DFT results

| Crystal | Case | Method | Sn-O WBO (bond to leaving group) | Partial charge on the central Sn from IAO population analysis [e] | Leaving O atom charge (IAO) [e] |
|---|---|---|---|---|---|
| second transition structure along the aqueous reaction pathway for F⁻-mediated Sn–O scission in SnO2 modeled as a Sn(OH)F2-OSn(OH)3 cluster | 3 further explicit waters, etchant at 1 mol/L, a path on which the metal first binds the new group; at this point: Sn-O breaks | ωB97M-V/SMD//B3LYP-D4 | 0.03 | 2.09 | -0.90 |